DFT results

## tantalum metal (Ta) (Im-3m, no. 229), isotropic in-plane tensile strain, (111) orientation, out-of-plane lattice spacing optimized
r²SCAN results
change in volume when biaxially strained by 0.8%: 0.8 %
change in volume when biaxially strained by 2%: 1.9 %
change in volume when biaxially strained by 4%: 3.2 %
change in volume when biaxially strained by 6%: 5.4 %